First-principles data

r²SCAN predicts that Zn$_{15}$Ag$_{2}$Sr$_{2}$ (R$\bar{3}$m, #166) has a field gradient Vzz (Sr) of 0.00 ×10²¹ V/m², a field gradient Vzz (Ag) of 5.91 ×10²¹ V/m² and a field gradient's asymmetry (Ag) of 0.00.